Calculations on W solutes at the symmetric Σ11 (113)[1-10] tilt boundary in fcc Rh (solute in place of Rh, solute density per area 1.19 nm⁻²) with r2SCAN + Landauer transport (remark: this method missed its lab check on pure metals' clean boundaries; the solute hardly binds there; the solute's site lies off the boundary plane; may not be converged) yield a solute-induced increase in specific grain boundary resistance of 0.054 fΩ m², a RA of 0.248 fΩ m², an average reflection probability R of 36.9 % and a conductance per area from the Landauer formula of 1.490 ×10¹⁵ S/m².
Calculations on the asymmetric Σ27 35.4° (1 -4 1)/(-11 -4 5) GB in CsCl-type NiAl with Ni on Al sites (energetically preferred among the arrangements tried, N_antisite/A = 1.92 nm⁻²) with PBEsol + Landauer transport (remark: the same calculation in r2SCAN missed its lab check on pure metals' clean boundaries; includes any change in the boundary's own structure) yield a solute-induced increase in specific grain boundary resistance of 0.092 fΩ m².
Calculations on Ru at the Σ3 [1-10] symmetric tilt grain boundary with (111) boundary plane in bcc Mo (solute in place of Mo, solute density per area 2.91 nm⁻²) with LAK + Landauer transport (remark: the same calculation in r2SCAN missed its lab check on pure metals' clean boundaries; may not be converged) yield a solute-induced increase in specific grain boundary resistance of 0.175 fΩ m², a RA of 0.982 fΩ m², an average reflection probability R of 53.3 % and a conductance per area from the Landauer formula of 0.5432 ×10¹⁵ S/m².
With PBEsol + Landauer transport, we obtain for interstitial O at the asymmetric 53° grain boundary (12 -10 -2 3)/(-4 -6 10 13) in hcp Ru (site ranked 153 of 161 from the most stable by a learned potential, 0.77 solute atoms per nm²) (remark: the same calculation in r2SCAN missed its lab check on pure metals' clean boundaries) a solute-induced increase in specific grain boundary resistance of 0.054 fΩ m², a RA of 0.841 fΩ m², a mean backscattering probability for electrons from the (12 -10 -2 3) grain of 53.5 %, a mean backscattering probability for electrons from the (-4 -6 10 13) grain of 60.5 % and a conductance per area from the Landauer formula of 0.6781 ×10¹⁵ S/m².
With PBEsol + Landauer transport, we obtain for the Co-doped Σ13 (431)[-111] symmetric tilt GB in fcc Cu (solute in place of Cu, solute density per area 1.02 nm⁻²) (remark: the same calculation in r2SCAN missed its lab check on pure metals' clean boundaries; the functionals differ widely on the added resistance; what a magnetic solute adds depends strongly on the functional; may not be converged) a solute-induced increase in specific grain boundary resistance of 0.109 fΩ m², a RA of 0.250 fΩ m², an average reflection probability R of 22.4 % and a conductance per area from the Landauer formula of 0.8983 ×10¹⁵ S/m².
With PBEsol+SOC + Landauer transport, we obtain for P-decorated Σ5 (310)[001] symmetric tilt GB in face-centred cubic Ir (interstitial site, solute coverage 1.07 atoms/nm²) (remark: the same calculation in r2SCAN missed its lab check on pure metals' clean boundaries; may not be converged) a solute-induced increase in specific grain boundary resistance of -0.039 fΩ m², a RA of 0.787 fΩ m², an average reflection probability R of 60.6 % and a conductance per area from the Landauer formula of 0.7699 ×10¹⁵ S/m².
With PBEsol + Landauer transport, we obtain for manganese substituted on the Cu sublattice at the symmetric (112)[1-10] tilt grain boundary in θ-CuAl2 (solute coverage 1.21 atoms/nm²) (remark: the same calculation in r2SCAN missed its lab check on pure metals' clean boundaries; may include another fault beside the boundary; a lower structure may exist; the functionals differ widely on the added resistance; what a magnetic solute adds depends strongly on the functional; the functionals differ on the solute's moment; may not be converged; its magnetic state is unsure) a solute-induced increase in specific grain boundary resistance of 0.256 fΩ m², a RA of 0.772 fΩ m², an average reflection probability R of 44.2 % and a conductance per area from the Landauer formula of 0.5728 ×10¹⁵ S/m².
Calculations on the O-decorated 52.2° Σ75 (3 -4 0)/(2 -11 10) asymmetric GB of CsCl-structured RuAl (lowest configuration found in the search, areal density 4.5 solute atoms/nm²) with PBEsol + Landauer transport (remark: the same calculation in r2SCAN missed its lab check on pure metals' clean boundaries; the solute changed the boundary's structure; a lower structure may exist; without spin, though a magnetic state lies lower) yield a solute-induced increase in specific grain boundary resistance of 0.64 fΩ m², a RA of 1.92 fΩ m², a mean reflection coefficient for electrons arriving from the (3 -4 0) grain of 72.3 %, a mean reflection coefficient for electrons arriving from the (2 -11 10) grain of 72.4 % and a conductance per area from the Landauer formula of 0.3769 ×10¹⁵ S/m².
Calculations on the bcc W Σ7(321)[-111] symmetric tilt GB with P solute (interstitial site, solute coverage 1.06 atoms/nm²) with LAK + Landauer transport (remark: the same calculation in r2SCAN missed its lab check on pure metals' clean boundaries; may not be converged) yield a solute-induced increase in specific grain boundary resistance of 0.15 fΩ m², a RA of 1.52 fΩ m², an average reflection probability R of 52.4 % and a conductance per area from the Landauer formula of 0.3452 ×10¹⁵ S/m².
With PBEsol + Landauer transport, we obtain for interstitial N at the Σ3 (112)[1-10] symmetric tilt grain boundary in L12 Al3Sc (0.61 solute atoms per nm²) (remark: the same calculation in r2SCAN missed its lab check on pure metals' clean boundaries; may not be converged) a solute-induced increase in specific grain boundary resistance of 0.11 fΩ m², a RA of 1.85 fΩ m², an average reflection probability R of 51.1 % and a conductance per area from the Landauer formula of 0.2760 ×10¹⁵ S/m².
With r2SCAN + Landauer transport, we obtain for substitutional Co (Si site) at the (110) twin boundary of NiSi in the MnP structure (solute coverage 1.47 atoms/nm²) (remark: this method missed its lab check on pure metals' clean boundaries; the functionals differ widely on the added resistance; what a magnetic solute adds depends strongly on the functional; may not be converged) a solute-induced increase in specific grain boundary resistance of 0.13 fΩ m², a RA of 1.30 fΩ m², an average reflection probability R of 44.0 % and a conductance per area from the Landauer formula of 0.3392 ×10¹⁵ S/m².
With r2SCAN + Landauer transport, we obtain for S substituting for Co at the Σ5 (310)[001] symmetric tilt grain boundary in fluorite CoSi2 (solute coverage 1.12 atoms/nm²) (remark: this method missed its lab check on pure metals' clean boundaries; a lower structure may exist; a lower, rearranged form isn't counted; may not be converged) a solute-induced increase in specific grain boundary resistance of -0.14 fΩ m², a RA of 2.21 fΩ m², an average reflection probability R of 63.7 % and a conductance per area from the Landauer formula of 0.2883 ×10¹⁵ S/m².
Calculations on W substituting for Si at the (011) twin boundary in C54 TiSi2 (3.53 solute atoms per nm², with a the shortest axis and c the longest) with PBEsol + Landauer transport (remark: the same calculation in r2SCAN missed its lab check on pure metals' clean boundaries; may not be converged) yield a solute-induced increase in specific grain boundary resistance of 0.868 fΩ m², a RA of 1.65 fΩ m², an average reflection probability R of 50.2 % and a conductance per area from the Landauer formula of 0.3041 ×10¹⁵ S/m².